{"formula": "monoclinic Nb3TiO8", "sg": "P2/m", "xc": "DFT-PBEsol", "calculated band gap [eV]": 0.00}
{"formula": "KFeHfF7", "sg": "Cmcm", "xc": "PBE+U", "unit cell dimension a [Å]": 6.676, "unit-cell parameter b [Å]": 10.77, "c-axis lattice parameter [Å]": 8.256}
{"formula": "orthorhombic W3TeO12", "sg": "Pmmm", "xc": "MACE-MPA-0 (machine-learned potential)", "remark": "without LO-TO splitting", "top zone-centre optical mode [1/cm]": 954}
{"formula": "tetragonal LuAuSSe", "sg": "I4_1md", "xc": "PET-MAD-S 1.6 (machine-learned potential)", "remark": "without LO-TO splitting", "top zone-centre optical mode [1/cm]": 264}